Simulation summary

Ga1 Hf2 P1 (space group P63/mmc)
functional: AM05
E_form: -0.9 eV/atom

BaSiTeO6 (space group P-6c2)
functional: vdW-DF2
E_form: -2.2 eV/atom

Pd1 Pt1 Ta2 (space group Amm2)
functional: vdW-DF2
E_form: -0.3 eV/atom

Au3 Cu2 (space group C2/m)
functional: PBEsol
E_form: 0.0 eV/atom